First-principles data

- cubic yttrium(III) oxide, Fe on the Y site, charge -2, spin 3/2, on the Y site with 6 O at a mean 2.28 Å, about C1 symmetry, nucleus: Y with 6 O at 2.25 to 2.36 Å, 3.2 Å from the atom with the most spin, mean of 2 alike: HSE06 hybrid DFT Voronoi atomic spin population ρ -0.069 electrons, PAW-sphere s spin population of the atom -0.004 electrons, local p-channel spin population (PAW-sphere projection) -0.015 electrons, d-orbital spin population in the atom's PAW sphere -0.036 electrons, f-projected spin magnetization within the atom's PAW sphere -0.003 electrons
- 3C-carborundum, vanadium on the Si site, 3C polytype, charge 0, spin 1/2, about D2d symmetry, nucleus: C with 4 Si at 1.88 to 1.89 Å, 4.75 Å from the atom with the most spin, mean of 4 alike: r2SCAN on HSE06 geometries Voronoi atomic spin population ρ -0.003 electrons